## AlNiCoNb (P42/mmc, #131)
SevenNet-l3i5 (machine-learned potential) results
total energy with respect to the F-43m-ordered phase: -6.781 meV per atom